Simulation summary

TiW5 in Cmmm, (010) surface, 20.2 Å film
functional: GGA-PBE
work function: 4.86 eV

cobalt aluminide (CoAl) in Pmmn
functional: MACE-MPA-0 (machine-learned potential)
volume: 12.3 Å³ per atom